## tantalum niobium carbide (Ta2NbC3) (P-3m1), (10-10) surface plane, 10.8-Å-thick slab
LDA results
⟨dNN⟩: 2.096 Å
vertical distance between the film's topmost and bottommost nuclei: 9.595 Å
shortest nearest-neighbor distance: 1.994 Å

## tin platinum sulfide (SnPtS4) (P2/m), isolated sheet, number of layers: 1
PBE+D3(BJ) results
⟨dNN⟩: 2.430 Å
distance between the outermost atomic planes: 2.828 Å
length of lattice vector a: 3.603 Å
lattice parameter b: 6.223 Å

## titanium monosilicide (TiSi), (100)-oriented film, t ≈ 10 Å, outermost Si atoms replaced with Al
PBEsol results
⟨dNN⟩: 2.468 Å
distance between the outermost atomic planes: 8.315 Å
substituent–host nearest-neighbor distance in the film: 2.446 Å

## Ga3PAs2 (Pmn21), (100) surface, 7.9 Å film
PBEsol results
⟨dNN⟩: 2.384 Å
vertical distance between the film's topmost and bottommost nuclei: 6.575 Å
shortest nearest-neighbor distance: 2.324 Å

## (001) rock-salt lutetium monobismuthide surface (Fm-3m), 12.5-Å-thick slab
PBE results
⟨dNN⟩: 3.075 Å
vertical distance between the film's topmost and bottommost nuclei: 9.756 Å
shortest nearest-neighbor distance: 3.018 Å

## (11-20) Pb2SSe surface (R-3m), 4.2-Å-thick slab
PBEsol results
⟨dNN⟩: 2.727 Å
vertical distance between the film's topmost and bottommost nuclei: 1.983 Å
shortest nearest-neighbor distance: 2.696 Å

## scandium indium nitride (Sc4InN5) (I4/mmm), (110) surface plane, 4.5-Å-thick slab
PBEsol results
⟨dNN⟩: 2.138 Å
vertical distance between the film's topmost and bottommost nuclei: 2.396 Å
shortest nearest-neighbor distance: 2.106 Å

## cobalt tungsten phosphide (CoWP) (Pnma), (001) surface plane, 10.0-Å-thick slab
PBEsol results
⟨dNN⟩: 2.242 Å
vertical distance between the film's topmost and bottommost nuclei: 8.753 Å
shortest nearest-neighbor distance: 2.149 Å

## (001) SnGeO4 surface (P-421m), 6.1-Å-thick slab
PBEsol results
⟨dNN⟩: 1.818 Å
vertical distance between the film's topmost and bottommost nuclei: 5.053 Å
shortest nearest-neighbor distance: 1.772 Å

## hafnium titanium nitride (HfTiN2) (P4/mmm), (110) surface plane, 4.4-Å-thick slab
PBEsol results
⟨dNN⟩: 2.103 Å
vertical distance between the film's topmost and bottommost nuclei: 2.304 Å
shortest nearest-neighbor distance: 2.083 Å

## gallium aluminum antimonide (GaAl2Sb3) (Imm2), (010) surface plane, 13.0-Å-thick slab
PBEsol results
⟨dNN⟩: 2.659 Å
vertical distance between the film's topmost and bottommost nuclei: 11.43 Å
shortest nearest-neighbor distance: 2.646 Å

## Ni2Cu3 intermetallic (R-3m), (10-11) surface plane, 8.6-Å-thick slab
PBEsol results
⟨dNN⟩: 2.418 Å
vertical distance between the film's topmost and bottommost nuclei: 7.697 Å
shortest nearest-neighbor distance: 2.354 Å